compound & symmetry & system & theory & remark & result & experiment \\
\hline
InSeF & C2/m & - & r2SCAN+D3(BJ) & - & lattice parameter a 12.17 Å; b lattice parameter 3.853 Å; cell length c 5.942 Å; ρ 5.526 g/cm³; mean nearest-neighbour distance 2.289 Å; β angle of the conventional unit cell 113.4 deg & - \\
spinel cadmium indium oxide & - & - & r²SCAN & without LO-TO splitting & ω$_{max}$(Γ) 602 cm-1 & - \\
Cs$_2$GeF$_2$Cl$_4$ & I4/mmm & under 3 GPa pressure & r²SCAN & without LO-TO splitting & ω$_{max}$(Γ) 572 cm-1 & - \\
Ba$_2$GeTe$_5$ & Cm & - & PET-OMat-S (machine-learned potential) & - & bulk modulus B$_0$ 20 GPa & - \\
ordered Mg$_{0.4}$Cd$_{0.6}$S$_{0.4}$Te$_{0.6}$ & Imm2 & - & PBEsol & - & transverse wave speed c$_T$ in a polycrystalline solid 1.752 km/s; elastic-constant Debye temperature T$_D$ 190.0 K & - \\
HfAu2 & I4/mmm & on the lattice of TiAu2 & r²SCAN & - & lowest zone-centre optic mode frequency (negative when imaginary) 122.6 cm-1 & - \\
HgCu$_4$ & I4/m & - & r2SCAN+SOC & - & DOS near E$_F$ (about ±0.2 eV) 0.275 states/eV per atom & - \\
B$_5$As$_2$Sb$_3$ & Imm2 & - & PBEsol & - & formation enthalpy 0.2 eV atom⁻¹ & - \\
Zn2AsBr & P-4m2 & - & PBEsol & doubtful & ε$_∞$ (isotropic average) 7.787; directionally averaged lattice thermal conductivity κ$_L$ at 300 K 1.741 W/m·K; in-plane (⊥ c) lattice thermal conductivity at 300 K 2.085 W/m·K; lattice thermal conductivity parallel to c (300 K) 1.053 W/m·K; mean phonon thermal conductivity κ$_{ph}$ at 300 K, excluding phonon-isotope scattering 1.757 W/m·K; mean long-wavelength refractive index 2.791 & - \\
InAl$_2$P$_3$ & I$\bar{4}$m2 & under 2 GPa pressure & r²SCAN & - & relative volume change -2.264 % & - \\
BaSrZnAg & F$\bar{4}$3m & - & HSE06 & - & calculated bandgap 0.0 eV & - \\
Ca$_3$ZnAl$_3$Ga$_2$ & P$\bar{6}$2m & - & SevenNet-0 (machine-learned potential) & - & formation enthalpy -0.4 eV atom⁻¹ & - \\
TiMnSb & P4/nmm & - & r²SCAN & - & formation enthalpy -0.2 eV atom⁻¹ & - \\
Al5AsSb4 & I-4 & - & HSE06 & - & calculated minimum vertical band gap 2.213 eV & - \\
Na$_2$AgI$_3$ & Immm & - & r²SCAN & - & directionally averaged hole effective mass (harmonic mean) 1.272 m₀ & - \\
H4GeNCl3 & R3 & at 2 GPa & GW (G0W0 from HSE06) & - & calculated bandgap 2.6 eV & - \\
chalcopyrite zinc tin diarsenide & I$\bar{4}$2d & +1% biaxial strain parallel to (001), zero out-of-plane strain & r²SCAN & without LO-TO splitting & ω$_{max}$(Γ) 227 cm-1 & - \\
ordered Ge$_{0.8}$Sn$_{0.2}$S$_{0.2}$Se$_{0.8}$ & R3m & uniaxially strained by +1.5% along [1$\bar{1}$00] & HSE06 & - & average volume per atom 24 Å³ per atom & - \\
LiZrPtGa & F$\bar{4}$3m & - & PBEsol & - & formation enthalpy -0.9 eV atom⁻¹ & - \\
SrAg$_2$GeP & I4mm & - & r²SCAN & - & calculated bandgap 0.0 eV & - \\
LiSrZnF6 & P312 & - & r²SCAN & - & lattice parameter a 5.133 Å; cell length c 5.235 Å; ρ 3.808 g/cm³; mean nearest-neighbour distance 1.999 Å & - \\
8H-carborundum & - & - & DD-RSH-CAM & - & calculated minimum vertical band gap 4.205 eV & SiC (3C, F-43m): smallest direct gap 5.8 eV (X5v-X1c critical point transition, assigned with band calculation, reflectivity) \\
WAl & P$\bar{1}$ & in the WPt lattice & r2SCAN+SOC & - & DOS near E$_F$ (about ±0.4 eV) 0.462 states/eV per atom & - \\
Hf$_3$Cu$_2$ & I4/mmm & under 4 GPa pressure & HSE06 & - & average volume per atom 18 Å³ per atom & - \\
TaNi$_5$ & F$\bar{4}$3m & - & LDA & - & lowest zone-centre optic mode frequency (negative when imaginary) 102.5 cm-1 & - \\
ordered Ga$_{0.4}$Al$_{0.6}$As$_{0.6}$Sb$_{0.4}$ & Imm2 & +3% biaxial strain parallel to (001), zero out-of-plane strain & HSE06 & without LO-TO splitting & ω$_{max}$(Γ) 348 cm-1 & - \\
HfZrInN & P$\bar{3}$m1 & - & MACE-MPA-0 (machine-learned potential) & - & formation enthalpy -1.1 eV atom⁻¹ & - \\
scheelite-type barium tungsten oxide & - & (001) in-plane biaxial strain of -1% & evGW0@r2SCAN & - & calculated minimum vertical band gap 7.463 eV & - \\
Ba2MgTeO6 & Fm-3m & - & DD-RSH-CAM & - & calculated minimum vertical band gap 5.560 eV & - \\
diindium pentatelluride (In$_2$Te$_5$) & I4/m & - & PBEsol & - & directionally averaged hole effective mass (harmonic mean) 0.286 m₀; modulus of rigidity (Hill average) 15.24 GPa; polycrystalline Young's modulus (Hill) 36.45 GPa; C$_{11}$ 43.01 GPa; C$_{12}$ 4.02 GPa & - \\
2H-copper(I) aluminate & P6$_3$/mmc & -3.6% biaxial strain parallel to (11$\bar{2}$0), zero out-of-plane strain & r2SCANh & - & calculated minimum vertical band gap 3.565 eV & - \\
ordered W$_{0.5}$Mo$_{0.5}$O$_3$ & R3m & uniaxially strained by +1% along [0001] & HSE06 & - & calculated minimum vertical band gap 3.517 eV; E$_{strained}$ − E$_{unstrained}$ 0.653 meV atom⁻¹; axial stress under uniaxial loading (tensile positive) 1.506 GPa & - \\